formula & symmetry & functional & ΔH$_{f}$ [eV per atom] \\
\hline
Zr3Al & Pm-3m & HSEsol & -0.30 \\
fluorite-type AuGa$_{2}$ & - & r²SCAN0 & -0.23 \\